First-principles data

Compound & Case & Functional & Remark & Result \\
\hline
non-crystalline InGaZnO$_{4}$ formed by cooling at 3 kelvin per picosecond & O atom (neighbours Ga at 1.89 Å (which has 5 O), In at 2.14 Å (6 O), In at 2.24 Å (4 O), In at 2.28 Å (6 O); 2.93 Å from the defect) at an O vacancy holding one H (charge 0; as H on metal; the missing O was bonded to 2 In and 1 Zn; nearest metals In at 1.9 Å, In at 2.1 Å, Zn at 2.1 Å, Ga at 3.3 Å and Zn at 3.4 Å) & HSE06 on r2SCAN geometries & a learned potential made the glass; it may ionize in a larger cell; this form is never the stable one in HSE06 & spin-up minus spin-down s-electron count in the atomic PAW sphere 0.007 electrons; atomic p spin population (PAW sphere) 0.032 electrons \\
a-InGaZnO (In:Ga:Zn = 1:1:2) & In atom (neighbours O at 2.02, 2.03, 2.09 and 2.13 Å; nearest metal Zn at 3.19 Å; 5.48 Å from the defect) at an O vacancy with one H 3.4 Å away (charge 0; as H on metal; the missing O was bonded to 1 Ga and 3 Zn; the metals nearest to the vacant site are Zn at 1.8 Å, Ga at 1.8 Å, Zn at 2.9 Å, Zn at 3.4 Å and Zn at 3.4 Å) & r2SCAN & a learned potential made the glass; this form is never the stable one in HSE06 & spin-up minus spin-down s-electron count in the atomic PAW sphere 0.001 electrons; atomic p spin population (PAW sphere) 0.001 electrons; net spin of d character in the atom's projector augmented-wave sphere 0.000 electrons \\